Calculated properties

| formula | symmetry | system | method | E_strained − E_unstrained [meV per atom] | stress along the uniaxial loading direction (positive for tension) [GPa] |
|---|---|---|---|---|---|
| tetragonal SrCdBiF | P4/nmm, tetragonal | [110] axis strained uniaxially by -2% | DFT-PBEsol | 1.353 | -0.922 |